Computed values

Calculations on the titanium-nitrogen pair (Ti<sub>Hf</sub>–N<sub>i</sub>) in m-HfO<sub>2</sub> (charge 0, spin 1/2, about C1 symmetry, nucleus: O with 1 N at 1.32 Å, 1 Ti at 1.94 Å and 2 Hf at 2.54 to 2.81 Å, part of the defect, 1.32 Å from the atom with the most spin) with DD-PBE0 on HSE06 geometries (remark: this charge is never the stable one) yield a ¹⁷O A<sub>iso</sub> of -29.4 MHz, an anisotropic ¹⁷O hyperfine coupling constant b (A∥ = a + 2b) of -61.5 MHz, an eQV_zz/h at the ¹⁷O nucleus of -8.17 MHz and a local spin population from Voronoi analysis of 0.346 electrons.

With DD-PBE0 on HSE06 geometries, we obtain for a substitutional platinum impurity at the aluminum site (Pt<sub>Al</sub>) in corundum (Al<sub>2</sub>O<sub>3</sub>) (charge -2, spin 1/2, about C1 symmetry, nucleus: O with 3 Al at 1.79 to 1.88 Å and 1 Pt at 2.12 Å, 2.12 Å from the atom with the most spin) (remark: this charge is never the stable one) a ¹⁷O A<sub>iso</sub> of -54.8 MHz, an anisotropic ¹⁷O hyperfine coupling constant b (A∥ = a + 2b) of -14.2 MHz, an eQV_zz/h at the ¹⁷O nucleus of 1.55 MHz and a local spin population from Voronoi analysis of 0.078 electrons.

With DD-PBE0 on HSE06 geometries, we obtain for the nitrogen-yttrium pair (N<sub>O</sub>–Y<sub>Ge</sub>) in α-quartz GeO<sub>2</sub> (space group P3<sub>1</sub>21) (charge 0, spin 1, about C1 symmetry, nucleus: O with 2 Ge at 1.75 Å, 3.17 Å from the atom with the most spin) a ¹⁷O A<sub>iso</sub> of -3.05 MHz, an anisotropic ¹⁷O hyperfine coupling constant b (A∥ = a + 2b) of -0.85 MHz, an eQV_zz/h at the ¹⁷O nucleus of -7.51 MHz and a local spin population from Voronoi analysis of 0.009 electrons.

Calculations on a substitutional cobalt impurity at the zirconium site (Co<sub>Zr</sub>) in m-ZrO<sub>2</sub> (charge -2, spin 3/2, about C1 symmetry, nucleus: O with 3 Zr at 2.11 to 2.21 Å and 1 Co at 2.23 Å, 2.23 Å from the atom with the most spin) with DD-PBE0 on HSE06 geometries yield a ¹⁷O A<sub>iso</sub> of -9.47 MHz, an anisotropic ¹⁷O hyperfine coupling constant b (A∥ = a + 2b) of -2.02 MHz, an eQV_zz/h at the ¹⁷O nucleus of -0.72 MHz and a local spin population from Voronoi analysis of 0.025 electrons.

With r²SCAN on HSE06 geometries, we obtain for the indium-magnesium pair (In<sub>Ga</sub>–Mg<sub>Ga</sub>) in beta-Ga<sub>2</sub>O<sub>3</sub> (charge +1, spin 1, on the Ga site with 6 O at a mean 2.00 Å and the Ga site with 6 O at a mean 2.00 Å, about C1 symmetry, nucleus: O with 2 Ga at 1.92 to 2.12 Å and 1 Mg at 2.15 Å, with the most spin) (remark: in a test radical the isotropic part was over 25% off the all-electron value) a ¹⁷O A<sub>iso</sub> of -46.8 MHz and an anisotropic ¹⁷O hyperfine coupling constant b (A∥ = a + 2b) of -56.9 MHz.

Calculations on a substitutional osmium impurity at the indium site (Os<sub>In</sub>) in bixbyite In<sub>2</sub>O<sub>3</sub> (charge +2, spin 3/2, on the In site with 6 O at a mean 2.18 Å, about S6 symmetry, nucleus: O with 4 In at 2.16 to 2.21 Å, 4.49 Å from the atom with the most spin, mean of 6 alike) with DD-PBE0 on HSE06 geometries yield a ¹⁷O A<sub>iso</sub> of -0.29 MHz, an anisotropic ¹⁷O hyperfine coupling constant b (A∥ = a + 2b) of -0.18 MHz, an eQV_zz/h at the ¹⁷O nucleus of 0.99 MHz and a local spin population from Voronoi analysis of 0.003 electrons.

Calculations on the aluminum-lanthanum pair (Al<sub>Hf</sub>–La<sub>Zr</sub>) in HfZrO<sub>4</sub> (space group Pc) (polar orthorhombic phase, Hf and Zr in alternate (001) planes, charge -1, spin 1/2, about C1 symmetry, nucleus: O with 1 Al at 1.87 Å, 1 O at 2.11 Å, 1 Zr at 2.14 Å and 1 La at 2.50 Å, with the most spin) with DD-PBE0 on HSE06 geometries (remark: this charge is never the stable one) yield a ¹⁷O A<sub>iso</sub> of -54.6 MHz, an anisotropic ¹⁷O hyperfine coupling constant b (A∥ = a + 2b) of -77.7 MHz, an eQV_zz/h at the ¹⁷O nucleus of -7.43 MHz and a local spin population from Voronoi analysis of 0.483 electrons.

With HSE06, we obtain for the gallium-nitrogen pair (Ga<sub>Zn</sub>–N<sub>O</sub>) in ZnO (charge +1, spin 1/2, about Cs symmetry, nucleus: O with 1 Ga at 1.88 Å and 3 Zn at 2.02 to 2.04 Å, 3.03 Å from the atom with the most spin) a ¹⁷O A<sub>iso</sub> of -1.92 MHz, an anisotropic ¹⁷O hyperfine coupling constant b (A∥ = a + 2b) of -2.77 MHz, an eQV_zz/h at the ¹⁷O nucleus of -1.99 MHz, a nuclear quadrupole coupling asymmetry η of 0.01, a local spin population from Voronoi analysis of 0.014 electrons and a PAW-sphere p spin population of the atom of 0.013 electrons.

With HSE06, we obtain for the fluorine-vacancy pair (F<sub>O</sub>–Vac<sub>O</sub>) in hexagonal La<sub>2</sub>O<sub>3</sub> (space group P-3m1) (charge -1, spin 1, on the O site with 6 La at a mean 2.73 Å and the O site with 4 La at a mean 2.39 Å, about Cs symmetry, nucleus: O with 4 La at 2.32 to 2.41 Å, 4.54 Å from the atom with the most spin, mean of 2 alike) a ¹⁷O A<sub>iso</sub> of -0.66 MHz, an anisotropic ¹⁷O hyperfine coupling constant b (A∥ = a + 2b) of -1.92 MHz, an eQV_zz/h at the ¹⁷O nucleus of 0.90 MHz, a nuclear quadrupole coupling asymmetry η of 0.57, a local spin population from Voronoi analysis of 0.042 electrons and a PAW-sphere p spin population of the atom of 0.011 electrons.

With HSE06, we obtain for the yttrium-hydrogen pair (Y<sub>Zr</sub>–H<sub>i</sub>) in zircon-type ZrSiO<sub>4</sub> (charge -1, spin 1/2, about C1 symmetry, nucleus: O with 1 Si at 1.61 Å and 2 Zr at 2.16 to 2.20 Å, 2.16 Å from the atom with the most spin) (remark: this charge is never the stable one) a ¹⁷O A<sub>iso</sub> of 5.58 MHz, an anisotropic ¹⁷O hyperfine coupling constant b (A∥ = a + 2b) of -2.08 MHz, a local spin population from Voronoi analysis of 0.041 electrons, a N<sub>s</sub>↑ − N<sub>s</sub>↓ in the atom's PAW sphere of -0.001 electrons and a PAW-sphere p spin population of the atom of 0.003 electrons.

Calculations on O on As's site next to interstitial H in zinc-blende GaAs (space group F-43m) (charge +1, spin 1/2, about Cs symmetry, nucleus: O with 1 H at 0.99 Å and 2 Ga at 2.02 to 2.03 Å, part of the defect, 3.24 Å from the atom with the most spin) with r²SCAN on HSE06 geometries (remark: this charge is never the stable one; in a test radical the isotropic part was over 25% off the all-electron value) yield a ¹⁷O A<sub>iso</sub> of -93.2 MHz and an anisotropic ¹⁷O hyperfine coupling constant b (A∥ = a + 2b) of -9.99 MHz.

With PBEsol on HSE06 geometries, we obtain for the nitrogen-hydrogen pair (N<sub>O</sub>–H<sub>i</sub>) in cubic Y<sub>2</sub>O<sub>3</sub> (space group Ia-3) (charge +1, spin 1/2, about C1 symmetry, nucleus: O with 4 Y at 2.25 to 2.34 Å, 3.02 Å from the atom with the most spin) (remark: this charge is never the stable one) a ¹⁷O A<sub>iso</sub> of -1.16 MHz, an anisotropic ¹⁷O hyperfine coupling constant b (A∥ = a + 2b) of -3.54 MHz, an eQV_zz/h at the ¹⁷O nucleus of -1.15 MHz and a local spin population from Voronoi analysis of 0.022 electrons.

With HSE06, we obtain for a substitutional chromium impurity at the tin site (Cr<sub>Sn</sub>) in tetragonal rutile SnO<sub>2</sub> (charge +2, spin 1, about C2v symmetry, nucleus: O with 1 Cr at 1.67 Å and 2 Sn at 2.24 Å, 1.67 Å from the atom with the most spin) a ¹⁷O A<sub>iso</sub> of 5.84 MHz, an anisotropic ¹⁷O hyperfine coupling constant b (A∥ = a + 2b) of 2.55 MHz, an eQV_zz/h at the ¹⁷O nucleus of -2.57 MHz, a nuclear quadrupole coupling asymmetry η of 0.86, a local spin population from Voronoi analysis of -0.101 electrons and a N<sub>s</sub>↑ − N<sub>s</sub>↓ in the atom's PAW sphere of -0.002 electrons.

With DD-PBE0 on HSE06 geometries, we obtain for the nitrogen-oxygen pair (N<sub>O</sub>–O<sub>N</sub>) in sinoite (Si<sub>2</sub>N<sub>2</sub>O) (charge +1, spin 1/2, about C1 symmetry, nucleus: O with 3 Si at 1.77 to 1.79 Å, part of the defect, 2.86 Å from the atom with the most spin) a ¹⁷O A<sub>iso</sub> of 3.29 MHz, an anisotropic ¹⁷O hyperfine coupling constant b (A∥ = a + 2b) of -0.11 MHz, an eQV_zz/h at the ¹⁷O nucleus of 6.53 MHz and a local spin population from Voronoi analysis of -0.002 electrons.

Calculations on a substitutional vanadium impurity at the titanium site in antiferrodistortive SrTiO<sub>3</sub> (charge -1, spin 1, about C1 symmetry, nucleus: O with 1 Ti at 1.84 Å, 1 V at 2.03 Å and 2 Sr at 2.67 to 2.69 Å, 2.03 Å from the atom with the most spin) with r²SCAN on HSE06 geometries (remark: some of the distortion may be the host's own; in a test radical the isotropic part was over 25% off the all-electron value) yield a ¹⁷O A<sub>iso</sub> of 1.77 MHz and an anisotropic ¹⁷O hyperfine coupling constant b (A∥ = a + 2b) of 0.22 MHz.